Simulation summary

- Sr<sub>4</sub>NiO<sub>6</sub> (space group R-3c): r2SCAN+rVV10 (remark: doubtful: it includes the strain energy of another functional's geometry) enthalpy of formation -2.6 eV/atom
- double perovskite La<sub>2</sub>ZnTiO<sub>6</sub>: r2SCAN+rVV10 enthalpy of formation -3.3 eV/atom
- ZnCd<sub>5</sub>S<sub>5</sub>Se (space group P2): PBEsol enthalpy of formation -0.7 eV/atom
- TiNbSe<sub>4</sub> (space group C2/m): PET-OMAD-S (machine-learned potential) enthalpy of formation -0.8 eV/atom
- Hf<sub>2</sub>TiSe<sub>2</sub>Te<sub>4</sub> (space group C2/m), freestanding sheet, 1-layer slab: rVV10 enthalpy of formation -0.8 eV/atom
- Sr<sub>2</sub>ZnReO<sub>6</sub> (space group I4/m): r2SCAN enthalpy of formation -2.4 eV/atom
- Pd2GeSi (space group P4mm): PET-MAD-S 1.6 (machine-learned potential) enthalpy of formation -0.4 eV/atom
- Co4PtNi (space group Pmm2): r2SCAN enthalpy of formation 0.0 eV/atom
- SrCuBi (space group P-6m2): PET-OMAD-S (machine-learned potential) enthalpy of formation -0.5 eV/atom
- Bi<sub>2</sub>Sb<sub>2</sub>STe<sub>5</sub> (space group Cm): LDA enthalpy of formation -0.2 eV/atom
- CoAu<sub>3</sub>Al<sub>6</sub> (space group P3m1): BEEF-vdW (remark: doubtful: it includes the strain energy of another functional's geometry) enthalpy of formation -0.3 eV/atom
- AlGaGe<sub>4</sub>Sb<sub>2</sub> (space group I-4): r2SCAN+SOC (remark: doubtful: it includes the strain energy of another functional's geometry) enthalpy of formation 0.0 eV/atom
- Ga<sub>3</sub>PAs<sub>2</sub> (space group Cmc2<sub>1</sub>): MACE-MPA-0+D3(BJ) (machine-learned potential) enthalpy of formation -0.3 eV/atom
- Sc<sub>5</sub>Ni<sub>4</sub>Zn (space group P4/mmm): SevenNet-0 (machine-learned potential) enthalpy of formation -0.5 eV/atom
- Ba2CaAlGaP4 (space group Cm): PET-OMat-S+D3(BJ) (machine-learned potential) enthalpy of formation -0.9 eV/atom
- Sc<sub>2</sub>TiMnSi<sub>2</sub> (space group P-4m2): r2SCAN (remark: doubtful) enthalpy of formation -0.7 eV/atom